Computed values

When a struck O lattice atom in InGaZnO₄ (indium gallium zinc oxide) (layered, Ga/Zn-ordered structure, axes b < a < c, bonded to 1 Ga and 3 In, 182-atom cell at 0 K, kicked along [-0.05 1 0.05], 39° from pointing at a bonded neighbour, on a line that passes 0.5 Å from the O atom 3.3 Å ahead, one trajectory after a recoil of 15.7 eV) is calculated with r²SCAN molecular dynamics, the number of gallium vacancies remaining is 0.00, the number of indium vacancies remaining is 0.00, the number of oxygen vacancies remaining is 1, the number of zinc vacancies remaining is 0.00, the residual misplaced atom count (interstitial, shifted or anti-site) is 2 and the number of atoms that replaced another atom of the same element is 0.00.
When a recoiling Ga atom in GaSb (F-43m) (bonded to 4 Sb, 144-atom cell at 0 K, kicked along [-1 0.15 0.55], 46° from pointing at a bonded neighbour, on a line that passes 1.2 Å from the Sb atom 4.9 Å ahead, one trajectory after a recoil of 24.8 eV) is calculated with r²SCAN molecular dynamics (remark: the atoms were still rearranging at a trajectory's end), the number of gallium vacancies remaining is 0.00, the number of antimony vacancies remaining is 0.00, the residual misplaced atom count (interstitial, shifted or anti-site) is 2, the number of atoms that replaced another atom of the same element is 0.00 and the final displacement of the primary knock-on atom is 0.0 angstrom.